Simulation summary

bare Mo(110), full inhibitor layer of diethyl disulfide (bound by Et2S2 → 2 C2H5S*), 1.54 nm² cell, 2.6 molecules per nm²
functional: optB88-vdW//r²SCAN+rVV10
remark: r2SCAN+rVV10 missed its lab check on layers' densities and losses
mean reaction energy per molecule: -4.98 eV
reaction energy of putting back the most weakly held molecule: -4.29 eV

gaseous AlMe2(hfac), hfac: hexafluoroacetylacetonato
functional: PBE0-D3(BJ)
dipole moment: 1.20 D
HOMO energy: -7.49 eV
calculated HOMO-LUMO gap: 4.07 eV
zero-point energy: 366.5 kJ/mol
standard entropy at 298 K: 557 J/(mol K)
harmonic wavenumber of the strongest infrared band: 1247 cm-1

the reaction Mo((CH3)3CNH)(NH3)* → Mo((CH3)3CNH2)(NH2)* on Mo/N-terminated β-Mo2N(001)
functional: rev-vdW-DF2
remark: the program warned about an electronic state; further bonds break past the saddle
N-H distance in the transition state (breaking bond): 1.29 Å
N-H distance in the transition state (forming bond): 1.36 Å
magnitude of the transition state's imaginary frequency (rigid slab): 1312 cm-1
net Bader charge on the adsorbate in the transition state: -0.14 e
zero-point correction to the forward barrier: -0.14 eV

CH2CCH adsorbed on the (131) surface of C54-phase TiSi2 with mixed Si/Ti termination (lattice parameters a < b < c)
functional: r²SCAN+rVV10//rev-vdW-DF2
remark: the same calculation in rev-vdW-DF2 missed its lab check
formation energy (against CH4(g) and H2(g)): 2.78 eV

dissociative electron attachment to gas-phase CrF2 yielding CrF⁻ + F
functional: CCSD(T)//ωB97X-D3(BJ)
remark: not checked against measurements
thermochemical threshold energy at 0 K: 4.31 eV

amorphous Ga2O3, O atom (bonded to 3 Ga; 3.29 Å from the defect) (the lower in coupling of 2 such) at interstitial H (charge -1; as a hydroxyl; nearest metals Ga at 2.2 Å, Ga at 2.7 Å, Ga at 3.0 Å, Ga at 3.2 Å and Ga at 3.3 Å)
functional: LAK on r²SCAN geometries
remark: such values missed their lab check; a learned potential made the glass; metals trap two of the electrons, and in HSE06 such forms are almost never as stable as charge +1; includes a lasting rearrangement of the glass
quadrupole coupling C_Q of ¹⁷O: 5.59 MHz

a-InGaZnO4 (cooling rate 3 K/ps), O atom (bonded to 2 In and 1 Ga; 3.40 Å from the defect) at an O vacancy holding one H (charge -1; as H on metal; the missing O was bonded to 2 Ga and 1 Zn; nearest metals Ga at 1.6 Å, Zn at 1.7 Å, Ga at 2.1 Å, Ga at 3.1 Å and Zn at 3.5 Å)
functional: r2SCAN
remark: not checked against measurements; a learned potential made the glass; it may ionize in a larger cell; metals trap two of the electrons, and in HSE06 such forms are almost never as stable as charge +1; without the cell's charged background, about 0.2 eV higher per unit of positive charge; with the core hole its sign may differ
initial-state O 1s binding-energy shift (relative to its element's mean in the defect-free film): 0.04 eV
initial-state O 1s binding-energy shift (relative to the same atom without the defect): -0.01 eV

diamond cubic Si in Fd-3m, interstitial Au, net spin 1 μB at charge 0 and 0 μB at charge -1, in a metastable form at charge 0
functional: DD-r²SCAN
remark: one charge is never the lowest (negative U); such values missed their lab check
relaxation energy (charge 0, from the geometry of charge -1): 0.42 eV

tungsten adatom on a single layer of WSi2N4 in vacuum, with no substrate
functional: rev-vdW-DF2
remark: not checked against measurements
formation energy when neutral (from bcc W): 8.37 eV

gaseous MoH(cyclo[CH2CHCHCHCHCHCH])(Si(OSiH3)3)(CO)2
functional: ωB97X-D3(BJ)
dipole moment: 5.39 D

amorphous In-Ga-Zn oxide (In:Ga:Zn = 4:2:3), O atom (bonded to 1 In and 3 Zn at 1.92 to 2.31 Å), defect-free, quenched sample 1
functional: r2SCAN
remark: such values missed their lab check; a learned potential made the glass
quadrupole coupling C_Q of ¹⁷O: -1.74 MHz
field-gradient asymmetry η: 0.67

gaseous SnCl2, name: tin dichloride
functional: binary-encounter-Bethe (BEB) theory on Hartree-Fock orbitals with an ωB97M-V threshold
remark: not checked against measurements
electron energy at the peak of the ionization cross section: 63 eV